Computed values

SiP, 2D sheet by PBE+D4 -> electron affinity χ 3.89 eV
Th2N2Se (I4/mmm), bromine substituting for selenium, site fraction 1/5 by HSE -> theoretical largest spacing between adjacent energy levels near the Fermi level 2.506 eV, theoretical energy gap between occupied and unoccupied states 0.000 eV